First-principles data

With rev-vdW-DF2, we obtain for monoclinic Zr3Ti2Se10 (space group #12) a density of states within about 0.4 eV of the Fermi energy of 0.270 states/eV per atom.
With DFT-r2SCAN, we obtain for trigonal LaLuGeN2O2 (space group #156) an E_f of -1.94 eV/atom.
Calculations on La8AsP3Sb4 (space group I4/mmm) with DFT-PBEsol yield an E_f of -1.33 eV/atom.
Calculations on triclinic HfZrPdS6 (space group #1) (+2% biaxial strain in the (010) plane, other dimensions held) with r²SCAN+D3(BJ) (remark: doubtful) yield an electron effective mass m* of 0.56 m0.